First-principles data

Compound, Space group, Case, Method, Valence band maximum below the vacuum level [eV]
RhSbSe4, -, "arsenic substitutional on selenium (next to 1 Rh and 2 Sb) in a sheet, 1 in 24", HSE, 6.1
bismuth niobate, Cmc21, "(110) face, 11.3 Å film", HSE, 7.3